[RPBE on r2SCAN geometries] W2C in P-31m, dissolved Ag, rich limits set by the pure elements or spontaneous vacancies, ignoring other compounds (remark: the same calculation in r2SCAN missed its lab check): equilibrium activation energy of diffusion by W vacancies, from its most stable site (W-rich) = 4.23 eV, equilibrium activation energy of diffusion by W vacancies, from its most stable site (C-rich) = 4.18 eV